r2SCAN meta-GGA run on amorphous In-Ga mixed oxide with a molar In-to-Ga ratio of 1:5, Ga atom (bonded to 5 O; 3.28 Å from the defect) at an O vacancy (charge +2; the missing O was bonded to 1 In and 2 Ga; nearest metals Ga at 1.7 Å, Ga at 2.3 Å, In at 2.5 Å, Ga at 3.0 Å and Ga at 3.2 Å) (remark: not checked against measurements; a learned potential made the glass; without the cell's charged background, about 0.2 eV higher per unit of positive charge; with the core hole its sign may differ) finished: initial-state Ga 1s binding energy relative to the average for gallium in the defect-free film = 0.11 eV, Ga 1s BE shift (initial state only, same atom, defective minus pristine) = -0.05 eV
r2SCAN meta-GGA run on amorphous Ga-Zn mixed oxide with a molar Ga-to-Zn ratio of 5:1, Ga atom (bonded to 4 O; 3.83 Å from the defect) at interstitial H (charge -1; as a hydroxyl; nearest metals Ga at 2.5 Å, Zn at 2.5 Å, Ga at 2.6 Å, Ga at 2.7 Å and Ga at 2.9 Å) (remark: not checked against measurements; a learned potential made the glass; metals trap two of the electrons; without the cell's charged background, about 0.2 eV higher per unit of positive charge; with the core hole its sign may differ) finished: initial-state Ga 1s binding energy relative to the average for gallium in the defect-free film = -0.29 eV, Ga 1s BE shift (initial state only, same atom, defective minus pristine) = -0.14 eV
r2SCAN meta-GGA run on amorphous In-Ga-Zn oxide (In:Ga:Zn = 1:4:1), Ga atom (bonded to 5 O; to 6 O without the defect; 3.35 Å from the defect) at interstitial H (charge -1; as a hydroxyl; nearest metals Ga at 2.4 Å, Ga at 2.5 Å, Ga at 2.6 Å, Ga at 3.0 Å and In at 3.1 Å) (remark: not checked against measurements; a learned potential made the glass; metals trap two of the electrons, and in HSE06 such forms are almost never as stable as charge +1; without the cell's charged background, about 0.2 eV higher per unit of positive charge; with the core hole its sign may differ) finished: initial-state Ga 1s binding energy relative to the average for gallium in the defect-free film = 0.35 eV, Ga 1s BE shift (initial state only, same atom, defective minus pristine) = 0.36 eV
r2SCAN meta-GGA run on In-Ga-Zn oxide (amorphous, 2:1:3 metal atomic ratio), Ga atom (bonded to 5 O; 3.79 Å from the defect) at interstitial H (charge -1; as H on metal; nearest metals Zn at 1.7 Å, Ga at 1.8 Å, In at 2.6 Å, Ga at 3.0 Å and Zn at 3.0 Å) (remark: not checked against measurements; a learned potential made the glass; usually not the lowest form at this charge; without the cell's charged background, about 0.2 eV higher per unit of positive charge; with the core hole its sign may differ) finished: initial-state Ga 1s binding energy relative to the average for gallium in the defect-free film = -0.23 eV, Ga 1s BE shift (initial state only, same atom, defective minus pristine) = -0.01 eV
r2SCAN meta-GGA run on glassy Ga2O3, Ga atom (bonded to 5 O; to 4 O without the defect; 2.70 Å from the defect) at interstitial H (charge -1; as a hydroxyl; nearest metals Ga at 2.5 Å, Ga at 2.5 Å, Ga at 2.7 Å, Ga at 2.9 Å and Ga at 3.1 Å) (remark: not checked against measurements; a learned potential made the glass; metals trap two of the electrons; without the cell's charged background, about 0.2 eV higher per unit of positive charge; with the core hole its sign may differ) finished: initial-state Ga 1s binding energy relative to the average for gallium in the defect-free film = -0.26 eV, Ga 1s BE shift (initial state only, same atom, defective minus pristine) = -0.09 eV
r2SCAN meta-GGA run on amorphous In-Ga-Zn oxide (In:Ga:Zn = 1:3:6), Ga atom (bonded to 4 O; 2.97 Å from the defect) at an O vacancy (charge +2; the missing O was bonded to 1 Ga and 3 Zn; nearest metals Zn at 2.0 Å, Zn at 2.0 Å, Ga at 2.2 Å, Zn at 2.8 Å and Ga at 3.0 Å) (remark: not checked against measurements; a learned potential made the glass; includes a lasting rearrangement of the glass; without the cell's charged background, about 0.2 eV higher per unit of positive charge; with the core hole its sign may differ) finished: initial-state Ga 1s binding energy relative to the average for gallium in the defect-free film = -0.49 eV, Ga 1s BE shift (initial state only, same atom, defective minus pristine) = 0.11 eV
r2SCAN meta-GGA run on In-Ga-Zn oxide (amorphous, 2:3:1 metal atomic ratio), Ga atom (bonded to 4 O; 3.99 Å from the defect) at interstitial H (charge -1; as a hydroxyl; nearest metals Ga at 2.4 Å, Ga at 2.8 Å, Zn at 2.8 Å, In at 2.9 Å and In at 3.1 Å) (remark: not checked against measurements; a learned potential made the glass; it may ionize in a larger cell; metals trap two of the electrons, and in HSE06 such forms are almost never as stable as charge +1; includes a lasting rearrangement of the glass; without the cell's charged background, about 0.2 eV higher per unit of positive charge; with the core hole its sign may differ) finished: initial-state Ga 1s binding energy relative to the average for gallium in the defect-free film = -0.44 eV, Ga 1s BE shift (initial state only, same atom, defective minus pristine) = -0.44 eV
r2SCAN meta-GGA run on amorphous In-Ga mixed oxide with a molar In-to-Ga ratio of 2:1, Ga atom (bonded to 5 O; 3.34 Å from the defect) at interstitial H (charge -1; as H on metal; nearest metals In at 1.9 Å, In at 1.9 Å, Ga at 2.6 Å, In at 3.2 Å and Ga at 3.3 Å) (remark: not checked against measurements; a learned potential made the glass; usually not the lowest form at this charge; includes a lasting rearrangement of the glass; without the cell's charged background, about 0.2 eV higher per unit of positive charge; with the core hole its sign may differ) finished: initial-state Ga 1s binding energy relative to the average for gallium in the defect-free film = 0.00 eV, Ga 1s BE shift (initial state only, same atom, defective minus pristine) = 0.01 eV
r2SCAN meta-GGA run on amorphous Ga-Zn mixed oxide with a molar Ga-to-Zn ratio of 1:1, Ga atom (bonded to 4 O; 3.59 Å from the defect) at an O vacancy (charge 0; the missing O was bonded to 2 Ga and 1 Zn; nearest metals Ga at 1.7 Å, Zn at 1.9 Å, Ga at 2.9 Å, Ga at 3.0 Å and Ga at 3.6 Å) (remark: not checked against measurements; a learned potential made the glass; includes a lasting rearrangement of the glass; with the core hole its sign may differ) finished: initial-state Ga 1s binding energy relative to the average for gallium in the defect-free film = -0.15 eV, Ga 1s BE shift (initial state only, same atom, defective minus pristine) = 0.03 eV
r2SCAN meta-GGA run on amorphous In-Ga mixed oxide with a molar In-to-Ga ratio of 3:1, Ga atom (bonded to 5 O; 2.40 Å from the defect) at interstitial H (charge +1; as a hydroxyl; nearest metals Ga at 2.4 Å, In at 2.6 Å, In at 2.7 Å, In at 2.9 Å and In at 3.1 Å) (remark: not checked against measurements; a learned potential made the glass; without the cell's charged background, about 0.2 eV higher per unit of positive charge; with the core hole its sign may differ) finished: initial-state Ga 1s binding energy relative to the average for gallium in the defect-free film = 0.01 eV, Ga 1s BE shift (initial state only, same atom, defective minus pristine) = 0.10 eV
r2SCAN meta-GGA run on amorphous Ga-Zn mixed oxide with a molar Ga-to-Zn ratio of 1:2, Ga atom (bonded to 4 O; 3.66 Å from the defect) (the higher in shift of 2 such) at interstitial H (charge -1; as H on metal; nearest metals Ga at 1.6 Å, Ga at 2.4 Å, Zn at 3.0 Å, Zn at 3.2 Å and Zn at 3.3 Å) (remark: not checked against measurements; a learned potential made the glass; usually not the lowest form at this charge; includes a lasting rearrangement of the glass; without the cell's charged background, about 0.2 eV higher per unit of positive charge; with the core hole its sign may differ) finished: initial-state Ga 1s binding energy relative to the average for gallium in the defect-free film = 0.26 eV, Ga 1s BE shift (initial state only, same atom, defective minus pristine) = 0.06 eV
r2SCAN meta-GGA run on low-density non-crystalline InGaZnO4 (mass density 5.53 g/cm³), Ga atom (bonded to 4 O; 3.66 Å from the defect) (the higher in shift of 2 such) at an O vacancy with one H 4.3 Å away (charge +1; as H on metal; the missing O was bonded to 3 Ga and 1 Zn; the metals nearest to the vacant site are Ga at 2.1 Å, Zn at 2.2 Å, Ga at 2.4 Å, Ga at 2.5 Å and Ga at 3.1 Å) (remark: not checked against measurements; a learned potential made the glass; the structure isn't a minimum in HSE06; without the cell's charged background, about 0.2 eV higher per unit of positive charge; with the core hole its sign may differ) finished: initial-state Ga 1s binding energy relative to the average for gallium in the defect-free film = -0.02 eV, Ga 1s BE shift (initial state only, same atom, defective minus pristine) = 0.20 eV